Computed values

Crystal & Symmetry & System & Functional & Remark & Result \\
\hline
Pb2Se6Sn3Zn & C2/m & - & r2SCAN & - & lowest optical phonon frequency at Γ (imaginary shown as negative) -88.45 cm^-1 \\
S3SeSnW & P3m1 & - & rev-vdW-DF2 & - & lowest optical phonon frequency at Γ (imaginary shown as negative) 26.87 cm^-1 \\
GdCuOSe & P4/nmm & +1.5% uniaxial strain along [100] & r2SCAN & - & average volume per atom 17 Å³/atom \\
MgScY2 & P4/mmm & - & HSE06 & without LO-TO splitting & highest-frequency Γ mode without LO–TO splitting 211 cm^-1 \\
CdCl2F2Rb2 & I4/mmm & - & B3LYP+SOC & - & average volume per atom 25 Å³/atom \\
LaPdGaN & P4/nmm & - & r2SCAN+SOC & - & calculated band gap Eg 0.0 eV \\
Ti3GaB & Pm-3m & - & PBEsol & - & lowest optical phonon frequency at Γ (imaginary shown as negative) 151.9 cm^-1 \\
CsPbSb & R3m & - & HSE06 & - & calculated lowest direct bandgap 0.675 eV \\